[HSE06 + Boltzmann transport with a constant mean free path] B2 TlLa, relaxed using the r2SCAN functional (remark: not checked against measurements): three-axis average of the transverse orbital MR at a field-mean free path product of 100 T nm = 0.88 %, three-axis average of the transverse orbital MR at a field-mean free path product of 1000 T nm = 30 %, longitudinal orbital MR ratio [ρ(B) − ρ(0)]/ρ(0) at Bℓ = 100 T nm, three-axis mean = 0.30 %, longitudinal orbital MR ratio [ρ(B) − ρ(0)]/ρ(0) at Bℓ = 1000 T nm, three-axis mean = 6.7 %
[PBEsol + Boltzmann transport with a constant mean free path] zirconium monobromide (R-3m), relaxed using the r2SCAN functional (remark: not checked against measurements; without dispersion, so weakly bound layers or chains may lie too far apart; its Fermi surface is small, so slight doping could change this greatly; it has a gap, or nearly one, in some functional, so may be no metal): three-axis average of the transverse orbital MR at a field-mean free path product of 100 T nm = 1.8 %, three-axis average of the transverse orbital MR at a field-mean free path product of 1000 T nm = 95 %, longitudinal orbital MR ratio [ρ(B) − ρ(0)]/ρ(0) at Bℓ = 100 T nm, three-axis mean = 0.76 %, longitudinal orbital MR ratio [ρ(B) − ρ(0)]/ρ(0) at Bℓ = 1000 T nm, three-axis mean = 8.1 %
[r2SCAN with spin–orbit coupling + Boltzmann transport with a constant mean free path] CsCl-type LuCd (Pm-3m), r2SCAN structure (remark: not checked against measurements): three-axis average of the transverse orbital MR at a field-mean free path product of 100 T nm = 1.0 %, three-axis average of the transverse orbital MR at a field-mean free path product of 1000 T nm = 23 %, longitudinal orbital MR ratio [ρ(B) − ρ(0)]/ρ(0) at Bℓ = 100 T nm, three-axis mean = 0.12 %, longitudinal orbital MR ratio [ρ(B) − ρ(0)]/ρ(0) at Bℓ = 1000 T nm, three-axis mean = 3.7 %
[LAK + Boltzmann transport with a constant mean free path] antiperovskite PbLa3C, relaxed using the r2SCAN functional (remark: not checked against measurements): three-axis average of the transverse orbital MR at a field-mean free path product of 100 T nm = 0.97 %, three-axis average of the transverse orbital MR at a field-mean free path product of 1000 T nm = 20 %, longitudinal orbital MR ratio [ρ(B) − ρ(0)]/ρ(0) at Bℓ = 100 T nm, three-axis mean = 0.23 %, longitudinal orbital MR ratio [ρ(B) − ρ(0)]/ρ(0) at Bℓ = 1000 T nm, three-axis mean = 2.5 %
[PBEsol + Boltzmann transport with a constant mean free path] NiNbP (Pnma), after r2SCAN structural relaxation, unit cell with b < a < c (remark: not checked against measurements): three-axis average of the transverse orbital MR at a field-mean free path product of 100 T nm = 6.5 %, three-axis average of the transverse orbital MR at a field-mean free path product of 1000 T nm = 180 %, longitudinal orbital MR ratio [ρ(B) − ρ(0)]/ρ(0) at Bℓ = 100 T nm, three-axis mean = 3.5 %, longitudinal orbital MR ratio [ρ(B) − ρ(0)]/ρ(0) at Bℓ = 1000 T nm, three-axis mean = 42 %
[LAK + Boltzmann transport with a constant mean free path] Ir2BaP2 (I4/mmm), relaxed using the r2SCAN functional (remark: not checked against measurements): three-axis average of the transverse orbital MR at a field-mean free path product of 100 T nm = 0.70 %, three-axis average of the transverse orbital MR at a field-mean free path product of 1000 T nm = 25 %, longitudinal orbital MR ratio [ρ(B) − ρ(0)]/ρ(0) at Bℓ = 100 T nm, three-axis mean = 0.28 %, longitudinal orbital MR ratio [ρ(B) − ρ(0)]/ρ(0) at Bℓ = 1000 T nm, three-axis mean = 11 %
[LAK + Boltzmann transport with a constant mean free path] L21 SnNi2Mg, relaxed using the r2SCAN functional (remark: not checked against measurements): three-axis average of the transverse orbital MR at a field-mean free path product of 100 T nm = 0.79 %, three-axis average of the transverse orbital MR at a field-mean free path product of 1000 T nm = 18 %, longitudinal orbital MR ratio [ρ(B) − ρ(0)]/ρ(0) at Bℓ = 100 T nm, three-axis mean = 0.15 %, longitudinal orbital MR ratio [ρ(B) − ρ(0)]/ρ(0) at Bℓ = 1000 T nm, three-axis mean = 5.9 %
[LAK + Boltzmann transport with a constant mean free path] α-pentatantalum trisilicide (I4/mcm), relaxed using the r2SCAN functional (remark: not checked against measurements): three-axis average of the transverse orbital MR at a field-mean free path product of 100 T nm = 3.7 %, three-axis average of the transverse orbital MR at a field-mean free path product of 1000 T nm = 65 %, longitudinal orbital MR ratio [ρ(B) − ρ(0)]/ρ(0) at Bℓ = 100 T nm, three-axis mean = 2.0 %, longitudinal orbital MR ratio [ρ(B) − ρ(0)]/ρ(0) at Bℓ = 1000 T nm, three-axis mean = 28 %
[HSE06 + Boltzmann transport with a constant mean free path] Cu4Na3S4 (Pbam), r²SCAN geometry, c < a < b setting (remark: not checked against measurements): three-axis average of the transverse orbital MR at a field-mean free path product of 100 T nm = 1.4 %, three-axis average of the transverse orbital MR at a field-mean free path product of 1000 T nm = 56 %, longitudinal orbital MR ratio [ρ(B) − ρ(0)]/ρ(0) at Bℓ = 100 T nm, three-axis mean = 0.83 %, longitudinal orbital MR ratio [ρ(B) − ρ(0)]/ρ(0) at Bℓ = 1000 T nm, three-axis mean = 17 %
[HSE06 + Boltzmann transport with a constant mean free path] shandite-type Pb2Rh3Se2, relaxed using the r2SCAN functional (remark: not checked against measurements): three-axis average of the transverse orbital MR at a field-mean free path product of 100 T nm = 0.48 %, three-axis average of the transverse orbital MR at a field-mean free path product of 1000 T nm = 19 %, longitudinal orbital MR ratio [ρ(B) − ρ(0)]/ρ(0) at Bℓ = 100 T nm, three-axis mean = 0.28 %, longitudinal orbital MR ratio [ρ(B) − ρ(0)]/ρ(0) at Bℓ = 1000 T nm, three-axis mean = 14 %
[r2SCAN + Boltzmann transport with a constant mean free path] ScNiGe (Pnma), r2SCAN structure, axes b < a < c (remark: not checked against measurements): three-axis average of the transverse orbital MR at a field-mean free path product of 100 T nm = 1.7 %, three-axis average of the transverse orbital MR at a field-mean free path product of 1000 T nm = 35 %, longitudinal orbital MR ratio [ρ(B) − ρ(0)]/ρ(0) at Bℓ = 100 T nm, three-axis mean = 0.93 %, longitudinal orbital MR ratio [ρ(B) − ρ(0)]/ρ(0) at Bℓ = 1000 T nm, three-axis mean = 18 %
[LAK + Boltzmann transport with a constant mean free path] Zr5Sn4 (P63/mcm), r2SCAN structure (remark: not checked against measurements): three-axis average of the transverse orbital MR at a field-mean free path product of 100 T nm = 5.1 %, three-axis average of the transverse orbital MR at a field-mean free path product of 1000 T nm = 92 %, longitudinal orbital MR ratio [ρ(B) − ρ(0)]/ρ(0) at Bℓ = 100 T nm, three-axis mean = 2.0 %, longitudinal orbital MR ratio [ρ(B) − ρ(0)]/ρ(0) at Bℓ = 1000 T nm, three-axis mean = 25 %